{"formula": "YInHf₂O₇ (yttrium indium hafnium oxide)", "sg": "Imma", "xc": "DFT (r2SCAN)", "mean electron mass [electron masses]": 0.34}
{"formula": "Cl2 H1 Tl1", "sg": "P2₁/m", "xc": "rev-vdW-DF2", "mean electron mass [electron masses]": 0.58}
{"formula": "ordered MoSe₀.₂₅Te₁.₇₅", "sg": "P3m1", "xc": "r2SCAN+rVV10", "remark": "doubtful: two programs disagree under rev-vdW-DF2", "mean electron mass [electron masses]": 0.74}
{"formula": "As1 H1 Sr1", "sg": "R3m", "case": "-1.5% biaxial strain in the (0001) plane", "xc": "vdW-DF-cx", "mean electron mass [electron masses]": 0.33}
{"formula": "LiLu₂NbO₆ (lithium lutetium niobium oxide)", "sg": "P2₁/c", "case": "+0.8% biaxial strain in the (010) plane", "xc": "DFT-PBEsol", "mean electron mass [electron masses]": 1.26}
{"formula": "CaAg₂SnS₄ (calcium silver tin sulfide)", "sg": "I222", "xc": "DFT (r2SCAN)", "mean electron mass [electron masses]": 0.34}
{"formula": "C18H14N2S4", "sg": "P21/c", "case": "+1% biaxial strain in the (100) plane", "xc": "mTASK", "remark": "doubtful", "mean electron mass [electron masses]": 3.96}
{"formula": "SrVAlS₄ (strontium vanadium aluminum sulfide)", "sg": "P4/nbm", "xc": "DFT (r2SCAN)", "mean electron mass [electron masses]": 1.71}
{"formula": "β-Si₃N₄", "sg": "P6₃/m", "case": "-0.8% uniaxial strain along [0001]", "xc": "DFT-PBEsol", "mean electron mass [electron masses]": 0.50, "experiment": "Si3N4 (amorphous): electron mass = 0.5 m_e (film, approximate value)"}
{"formula": "Al4 As5 In2 Sb1", "sg": "P3m1", "xc": "SCAN", "mean electron mass [electron masses]": 0.07}
{"formula": "tetragonal perovskite SrSnO₃", "xc": "AM05", "mean electron mass [electron masses]": 0.29}
{"formula": "Al1 Na1 Se4 Si1", "sg": "I4̄", "xc": "hybrid DFT (HSE06)", "mean electron mass [electron masses]": 0.31}